Relaxed structures from a DFT study of these cases:
- Zn in place of one Ti atom 0.2 Å below the Si/Ti-terminated Ti5Si3(0001) surface
- Zn in place of one Ti atom 1.1 Å below the Si/Ti-terminated Ti5Si3(0001) surface
- Zn in place of one Ti atom 3.8 Å below the Si/Ti-terminated Ti5Si3(0001) surface
- Zn in place of one Ti atom 5.1 Å below the Si/Ti-terminated Ti5Si3(0001) surface

They can include metastable forms, forms that only their symmetry keeps from distorting, and reference structures, such as a clean host or a free molecule. Many lattices were held, and may come from another functional. Learned potentials proposed many of the starting structures, and made any amorphous part.

A slab (18 Si, 27 Ti and 1 Zn atoms), relaxed in rev-vdW-DF2 with the first 16 atoms held:
46
Lattice="7.4436 0 0 -3.7218 6.4463 0 0 0 26.3" pbc="T T F"
Si 2.915 0 5.5
Ti 5.585 0 5.5
Ti 0.929 1.609 5.5
Si -1.458 2.524 5.5
Si 2.264 3.922 5.5
Ti -2.793 4.837 5.5
Ti 3.722 2.149 6.776
Ti 0 4.298 6.776
Ti 1.858 0 8.052
Si 4.529 0 8.052
Ti -0.929 1.609 8.052
Si 1.458 2.524 8.052
Si -2.264 3.922 8.052
Ti 2.793 4.837 8.052
Ti 3.722 2.149 9.328
Ti 0 4.298 9.328
Si 2.922 0 10.597
Ti 5.596 0 10.614
Ti 0.922 1.598 10.602
Si -1.461 2.531 10.606
Si 2.261 3.915 10.606
Ti -2.8 4.849 10.602
Ti 3.723 2.145 11.876
Ti 0.001 4.301 11.876
Ti 1.843 0 13.133
Si 1.459 2.529 13.141
Si 5.181 3.917 13.142
Si 4.506 0 13.179
Ti 6.516 1.598 13.162
Ti 2.794 4.848 13.162
Ti 3.719 2.17 14.447
Ti -0.002 4.276 14.447
Si 2.953 0 15.638
Ti 0.899 1.603 15.643
Ti 4.62 4.843 15.644
Ti 5.598 0 15.695
Si 5.961 2.564 15.738
Si 2.239 3.881 15.74
Ti 3.743 2.089 17.168
Ti 0.02 4.357 17.168
Zn 1.626 0 17.947
Ti -0.873 1.597 18.079
Ti 2.849 4.849 18.08
Si 1.5 2.56 18.219
Si -2.223 3.886 18.221
Si 4.668 0 18.309

A slab (18 Si, 27 Ti and 1 Zn atoms), relaxed in rev-vdW-DF2 with the first 16 atoms held:
46
Lattice="7.4436 0 0 -3.7218 6.4463 0 0 0 26.3" pbc="T T F"
Si 2.915 0 5.5
Ti 5.585 0 5.5
Ti 0.929 1.609 5.5
Si -1.458 2.524 5.5
Si 2.264 3.922 5.5
Ti -2.793 4.837 5.5
Ti 3.722 2.149 6.776
Ti 0 4.298 6.776
Ti 1.858 0 8.052
Si 4.529 0 8.052
Ti -0.929 1.609 8.052
Si 1.458 2.524 8.052
Si -2.264 3.922 8.052
Ti 2.793 4.837 8.052
Ti 3.722 2.149 9.328
Ti 0 4.298 9.328
Ti 5.6 0.002 10.601
Ti 0.923 1.595 10.601
Si -1.457 2.536 10.605
Si 2.254 3.916 10.605
Ti 4.642 4.849 10.602
Si -0.797 6.44 10.605
Ti 3.722 2.149 11.867
Ti 0 4.297 11.89
Si 1.449 2.538 13.15
Si -2.248 3.922 13.15
Si 0.799 6.431 13.15
Ti 1.843 0.007 13.151
Ti 6.516 1.592 13.151
Ti 2.807 4.847 13.152
Ti 3.722 2.148 14.398
Ti 0 4.297 14.521
Si 2.936 0.037 15.672
Ti 0.912 1.595 15.683
Si 5.944 2.523 15.673
Si 2.287 3.885 15.672
Ti -2.796 4.859 15.683
Ti 1.884 6.437 15.683
Ti 3.723 2.147 17.116
Zn 0.002 4.296 17.484
Ti 1.861 0.005 18.061
Ti 6.511 1.604 18.061
Ti 2.8 4.832 18.061
Si 4.554 0.051 18.285
Si 1.493 2.476 18.283
Si 5.124 3.914 18.283

A slab (18 Si, 27 Ti and 1 Zn atoms), relaxed in rev-vdW-DF2 with the first 16 atoms held:
46
Lattice="7.4436 0 0 -3.7218 6.4463 0 0 0 26.3" pbc="T T F"
Si 2.915 0 5.5
Ti 5.585 0 5.5
Ti 0.929 1.609 5.5
Si -1.458 2.524 5.5
Si 2.264 3.922 5.5
Ti -2.793 4.837 5.5
Ti 3.722 2.149 6.776
Ti 0 4.298 6.776
Ti 1.858 0 8.052
Si 4.529 0 8.052
Ti -0.929 1.609 8.052
Si 1.458 2.524 8.052
Si -2.264 3.922 8.052
Ti 2.793 4.837 8.052
Ti 3.722 2.149 9.328
Ti 0 4.298 9.328
Ti 5.6 0.002 10.603
Ti 0.923 1.595 10.603
Si -1.456 2.536 10.604
Si 2.254 3.917 10.604
Ti 4.642 4.849 10.603
Si -0.798 6.44 10.603
Ti 3.722 2.149 11.864
Ti 0 4.298 11.89
Ti 1.845 0.01 13.148
Ti 6.513 1.593 13.148
Ti 2.808 4.844 13.148
Si 1.446 2.541 13.151
Si -2.244 3.923 13.151
Si 0.798 6.428 13.152
Ti 3.722 2.149 14.394
Ti 0 4.297 14.558
Si 2.942 0.031 15.682
Ti 0.909 1.577 15.66
Si 5.945 2.533 15.683
Si 2.277 3.882 15.683
Ti -2.811 4.87 15.66
Ti 1.901 6.445 15.66
Ti 3.722 2.148 17.104
Ti 1.839 0 18.036
Ti 6.524 1.591 18.036
Ti 2.803 4.853 18.036
Zn 0 4.297 18.241
Si 4.558 0.07 18.265
Si 1.504 2.463 18.264
Si 5.103 3.912 18.264

A slab (18 Si, 27 Ti and 1 Zn atoms), relaxed in rev-vdW-DF2 with the first 16 atoms held:
46
Lattice="7.4436 0 0 -3.7218 6.4463 0 0 0 26.3" pbc="T T F"
Si 2.915 0 5.5
Ti 5.585 0 5.5
Ti 0.929 1.609 5.5
Si -1.458 2.524 5.5
Si 2.264 3.922 5.5
Ti -2.793 4.837 5.5
Ti 3.722 2.149 6.776
Ti 0 4.298 6.776
Ti 1.858 0 8.052
Si 4.529 0 8.052
Ti -0.929 1.609 8.052
Si 1.458 2.524 8.052
Si -2.264 3.922 8.052
Ti 2.793 4.837 8.052
Ti 3.722 2.149 9.328
Ti 0 4.298 9.328
Ti 5.603 0.002 10.608
Ti 0.923 1.593 10.608
Si -1.453 2.534 10.601
Si 2.254 3.921 10.601
Ti 4.64 4.851 10.608
Si -0.801 6.438 10.601
Ti 3.722 2.149 11.861
Ti 0 4.298 11.894
Si 4.524 0.014 13.148
Si 1.472 2.522 13.147
Si 5.17 3.911 13.148
Ti 1.846 0.004 13.156
Ti 6.517 1.596 13.155
Ti 2.803 4.846 13.156
Ti 3.722 2.149 14.431
Zn 0.001 4.297 14.496
Si 2.951 0.026 15.696
Ti 5.632 0.006 15.695
Ti 0.912 1.566 15.695
Si 5.946 2.542 15.696
Si 2.269 3.877 15.697
Ti 4.623 4.874 15.696
Ti 0 4.297 17.145
Ti 3.723 2.149 17.181
Ti 1.878 0.003 18.06
Ti 6.503 1.623 18.059
Ti 2.787 4.818 18.06
Si 1.43 2.494 18.287
Si -2.277 3.961 18.288
Si 0.848 6.437 18.287

A slab (18 Si, 27 Ti and 1 Zn atoms), relaxed in rev-vdW-DF2 with the first 16 atoms held:
46
Lattice="7.4436 0 0 -3.7218 6.4463 0 0 0 26.3" pbc="T T F"
Si 2.915 0 5.5
Ti 5.585 0 5.5
Ti 0.929 1.609 5.5
Si -1.458 2.524 5.5
Si 2.264 3.922 5.5
Ti -2.793 4.837 5.5
Ti 3.722 2.149 6.776
Ti 0 4.298 6.776
Ti 1.858 0 8.052
Si 4.529 0 8.052
Ti -0.929 1.609 8.052
Si 1.458 2.524 8.052
Si -2.264 3.922 8.052
Ti 2.793 4.837 8.052
Ti 3.722 2.149 9.328
Ti 0 4.298 9.328
Si 2.943 0 10.556
Ti 5.583 0 10.598
Ti 0.925 1.589 10.596
Si -1.458 2.527 10.604
Si 2.264 3.919 10.604
Ti -2.797 4.857 10.596
Ti 3.735 2.15 11.876
Ti 0.012 4.297 11.876
Zn 1.689 0 13.148
Si 4.557 0 13.124
Ti -0.895 1.575 13.161
Si 1.487 2.586 13.184
Si 5.209 3.86 13.185
Ti 2.827 4.871 13.162
Ti 3.728 2.1 14.452
Ti 0.007 4.346 14.452
Ti 5.62 0 15.655
Ti 0.934 1.572 15.732
Si -1.456 2.548 15.684
Si 2.265 3.898 15.685
Ti -2.788 4.874 15.733
Si 3.006 0 15.855
Ti 3.74 2.208 17.161
Ti 0.016 4.238 17.161
Ti -0.916 1.606 18.072
Ti 2.805 4.839 18.073
Ti 1.898 -0.001 18.171
Si 4.548 0 18.199
Si 1.458 2.484 18.323
Si -2.265 3.962 18.326
